{"compound": "monoclinic HgSi29N40", "space_group": "Pm", "method": "DFT-r2SCAN", "formation energy [eV per atom]": -1.14}
{"compound": "hexagonal LaZnTl", "space_group": "P6_3/mmc", "method": "DFT-r2SCAN", "formation energy [eV per atom]": -0.46}
{"compound": "orthorhombic LaAg2Bi2", "space_group": "Cmcm", "method": "r2SCAN+rVV10", "formation energy [eV per atom]": -0.53}
{"compound": "tetragonal W2Be", "space_group": "I4/mcm", "method": "DFT-r2SCAN", "formation energy [eV per atom]": -0.10}
{"compound": "tetragonal Hg7Cd24MoTe32", "space_group": "P-42m", "method": "r2SCAN+rVV10", "formation energy [eV per atom]": -0.39}
{"compound": "HfSi2O6", "space_group": "Ibam", "method": "DFT-r2SCAN", "formation energy [eV per atom]": -3.14}
{"compound": "orthorhombic GdDyC4", "space_group": "Cmmm", "method": "DFT-PBEsol", "formation energy [eV per atom]": -0.20}
{"compound": "orthorhombic V5B6", "space_group": "Cmmm", "method": "DFT-r2SCAN", "formation energy [eV per atom]": -0.89}